Calculated properties

compound  space group  case  method  remark  substitution energy E_sub [eV]
A15 V3Sn  -  Cr_Sn center, 1/8 substitution  WC  doubtful: it includes the strain energy of another functional's geometry  0.4
Ag2Cu2TiS4  I-42m  Sc_Ti center, 1/4 substitution  DFT-HSE06  doubtful: it includes the strain energy of another functional's geometry  0.9